Computed values

TaSi2 (tantalum disilicide) (P6222), C40-type, sheared along [01-10] on the (0001) plane, remaining stresses relaxed to zero by PBEsol -> true (Cauchy) shear stress when sheared by 18.7% 20.5 GPa, true (Cauchy) shear stress when sheared by 19.8% 20.5 GPa, true (Cauchy) shear stress when sheared by 21% 19.7 GPa
bixbyite diindium trioxide (Ia-3), Ga atom occupying an In lattice site next to a Si atom occupying an In lattice site (Ga_In–Si_In), charge +1, C1 symmetry, local vibrational mode: the 3rd highest of 4 found about its light atoms by r2SCAN (remark: its lab check passed, but had no case like this) -> ω_harm 736 1/cm, wavenumber ν̃ in the harmonic approximation (Si-30 replacing Si-28 on the defect's Si site) 725 1/cm
the reaction IrF6* + B* → IrF5* + BF* on Ir(100) by r2SCAN+rVV10//rev-vdW-DF2 (remark: the same calculation in rev-vdW-DF2 missed its lab check) -> activation barrier with respect to the separately adsorbed reactants 0.72 eV
surface-hydroxylated m-HfO2(-111) (2.3 OH_t and 2.3 OH_br per nm²), Ti atom (bonded to 4 F, and to 2 O of the surface) of intact adsorbed TiF4, coverage 0.76 × 10¹⁴ cm⁻² by r2SCAN on r2SCAN+rVV10 geometries (remark: less sure, as electrons probably drifted into a level that the hole pulls down) -> Ti Bader charge (core-hole state, incl. hole charge) 2.22 e, increase in the adsorbate's Bader electron population with the core hole (an overestimate of the charge transfer) 0.70
CH3CH2OH on Rh(111) at an initial Cp coverage of 1.9 nm⁻², periodic surface cell of 1.57 square nanometres by optB88-vdW//rev-vdW-DF2 (remark: the same calculation in rev-vdW-DF2 missed its lab check on clean surfaces; the clean surface's cell may differ in width; it binds differently on the clean surface) -> change in E_ads with respect to the pristine surface (positive = less strongly bound) 0.10 eV
bare InP(110) surface, Cl atom (in ClH2Si; bonded to Si) of reacted SiH2Cl2 (split into ClH2Si (on P) and Cl (on In)), coverage 0.68 × 10¹⁴ cm⁻² by HSE06 ΔSCF on r2SCAN+rVV10 geometries (remark: its lab check passed, but had no case like this; other products may be lower) -> Cl 2p3/2 core ionization energy (relative to the vacuum level of the surface with no adsorbate, calibrated using one experimental peak) 204.86 eV
otherwise clean Si(111)-2×2 with adatoms, band of the Ge-H stretch of GeH bonded to three Si (one mode per cell) at the reacting site before the step Cl* + H* → HCl(g) (at an adatom and the nearest rest atom (Si-Cl and Ge-H)), slab model with a cell area of 1.5 nm² by r2SCAN+rVV10 (remark: not checked against measurements) -> integrated IR absorption intensity per cell, polarised along the surface normal 11 km/mol
NiCl2 on Si-terminated NiSi2(111) with 8.7 Cl atoms per nm² preadsorbed, periodic surface cell of 1.15 square nanometres by r2SCAN+rVV10//rev-vdW-DF2 (remark: the same calculation in rev-vdW-DF2 missed its lab check on clean surfaces; the surface itself rearranges) -> ΔE_ads (negative for stable adsorption) -0.39 eV
ordered Hf0.5Zr0.5O2 (Pc), W atom occupying a Hf lattice site next to an Y atom occupying a Zr lattice site (W_Hf–Y_Zr), polar orthorhombic phase, Hf and Zr in alternate (001) planes, charge -1, spin 1, about C1 symmetry, nucleus: Zr with 7 O at 2.04 to 2.25 Å, 3.44 Å from the atom with the most spin by r2SCAN on HSE06 geometries (remark: hardly checked against measurements for such a metal; the isotropic part lacks core polarization; in a test radical the isotropic part was over 25% off the all-electron value) -> axial hyperfine parameter b of ⁹¹Zr (defined by A∥ = a + 2b) -0.30 MHz
SiHMe3 adsorbed on hydroxylated rutile SnO2(110), with 4.7 terminal OH and 4.7 bridging OH per nm², intact molecule, surface coverage 0.78 nm^-2 by rev-vdW-DF2//r2SCAN+rVV10 (remark: not checked against measurements; depends on the slab's thickness; at best metastable, as a reacted form is lower in r2SCAN+rVV10) -> binding energy to the surface (negative if bound) -0.35 eV
GaAs (gallium monoarsenide), Rh at an interstitial site (Rh_i), spin magnetic moments of 2 and 1 μB in charge states +1 and 0, respectively by r2SCAN (remark: such barriers missed their lab check, and real ones can be far lower) -> Marcus barrier for electron capture in charge state +1 0.06 eV, hole capture barrier from Marcus theory (initial charge state 0) 0.25 eV
Ge(100)-p(2×2) (clean, buckled dimers), C atom (in C4H12NSi; bonded to 2 H, N and C; one of 2 alike) of the adsorbed product of the step SiH2(NEt2)2 → SiH2(NEt2)* + NEt2*, coverage 0.78 × 10¹⁴ cm⁻² by HSE06 ΔSCF on r2SCAN+rVV10 geometries (remark: not checked against measurements; the product may have lower forms) -> C 1s BE shift vs. the C bonded to C, N and 2 H in bis(diethylamino)silane vapour -0.93 eV
wurtzite AlN with Be on 25% of the cation sites and Sn on 25% of the cation sites, stress-free, one quasi-random Al24Be12Sn12N48 cell, uniform polarization reversal through the layered hexagonal structure by PBEsol (remark: the same calculation in r2SCAN+rVV10 missed its lab check; real films switch at far lower fields) -> intrinsic coercive field for forward switching, from the steepest slope of the energy path 25.0 MV/cm, E_c,int from the path's maximum slope, backward direction 24.2 MV/cm
a-InZnO (In:Zn = 5:1), O atom (bonded to 3 In at 2.04 to 2.15 Å), no defects, quench #4 by r2SCAN (remark: such values missed their lab check; a learned potential made the glass) -> C_Q (e²qQ/h) of ¹⁷O 5.32 MHz, electric field gradient asymmetry parameter 0.43
SiO2(101) (α-cristobalite, 4.9 single silanols/nm²), band of the Hf-O stretch of OH bonded to Hf (mixed with the motion of the slab's own bonds; the highest in wavenumber of 3 such; one mode per cell) at the reacting site before the step Hf-O-H* + ZnEt2 → Hf-O-ZnEt* + C2H6 (earlier: HfCl4 binds at O-H and loses Cl as HCl, then H2O replaces the grafted group's Cl with OH, releasing HCl (three times)), slab model with a cell area of 1.6 nm² by r2SCAN+rVV10 (remark: such values missed their lab check in r2SCAN+rVV10; less sure, as it couples to atoms that were held) -> harmonic vibrational wavenumber ν̃ 702 1/cm, harmonic freq. (deuterated, H → D) 679 1/cm
Si3N4 on Si(001), Si atom (bonded to 1 F at 1.65 Å, 1 N at 1.76 Å and 2 Si at 2.35 to 2.42 Å; bonded to the added F; 1.1 Å into the Si from the interface) at an N vacancy with added 2 F (charge +1; 0.2 Å into the Si from the interface) in a stack by HSE06 (remark: one small model of the interface) -> silicon partial atomic charge (IAO scheme, ground state) 0.95 e